Simulation summary

DFT-r2SCAN run on nickel monoaluminide (Pm-3m), free-standing 0.65 nm diameter [111] nanowire, modeled as a periodic Al7Ni7 cell of 14 atoms finished: fractional coordination loss 1 − ⟨Z⟩/Z_bulk of the ideal cut (neighbors within 2.97 Å) = 37 %, undercoordinated atom fraction (as cut, before relaxation) = 86 %
DFT-r2SCAN run on cobalt monosilicide (P2_13), free-standing 0.78 nm diameter [100] nanowire, modeled as a periodic Co10Si10 cell of 20 atoms finished: fractional coordination loss 1 − ⟨Z⟩/Z_bulk of the ideal cut (neighbors within 2.75 Å) = 31 %, undercoordinated atom fraction (as cut, before relaxation) = 80 %
DFT-r2SCAN run on molybdenum (Im-3m), free-standing 2.11 nm diameter [111] nanowire, 61-atom repeat unit finished: fractional coordination loss 1 − ⟨Z⟩/Z_bulk of the ideal cut (neighbors within 3.28 Å) = 13 %, undercoordinated atom fraction (as cut, before relaxation) = 39 %
DFT-r2SCAN run on WC (P-6m2), free-standing 1.33 nm diameter [0001] nanowire, 38 atoms per repeat, as W19C19 finished: fractional coordination loss 1 − ⟨Z⟩/Z_bulk of the ideal cut (neighbors within 2.64 Å) = 14 %, undercoordinated atom fraction (as cut, before relaxation) = 39 %
DFT-r2SCAN run on rhodium aluminide (Pm-3m), free-standing 0.49 nm diameter [110] nanowire, modeled as a periodic Al3Rh3 cell of 6 atoms finished: fractional coordination loss 1 − ⟨Z⟩/Z_bulk of the ideal cut (neighbors within 3.09 Å) = 57 %, undercoordinated atom fraction (as cut, before relaxation) = 100 %
DFT-r2SCAN run on titanium monosilicide (Pnma), free-standing 0.85 nm diameter [010] nanowire, modeled as a periodic Ti7Si7 cell of 14 atoms finished: fractional coordination loss 1 − ⟨Z⟩/Z_bulk of the ideal cut (neighbors within 3.08 Å) = 29 %, undercoordinated atom fraction (as cut, before relaxation) = 86 %
DFT-r2SCAN run on niobium metal (Im-3m), free-standing 0.45 nm diameter [110] nanowire, 4-atom repeat unit finished: fractional coordination loss 1 − ⟨Z⟩/Z_bulk of the ideal cut (neighbors within 3.45 Å) = 64 %, undercoordinated atom fraction (as cut, before relaxation) = 100 %
DFT-r2SCAN run on RuAl (Pm-3m), free-standing 1.33 nm diameter [111] nanowire, 54 atoms per repeat, as Al27Ru27 finished: fractional coordination loss 1 − ⟨Z⟩/Z_bulk of the ideal cut (neighbors within 3.1 Å) = 19 %, undercoordinated atom fraction (as cut, before relaxation) = 56 %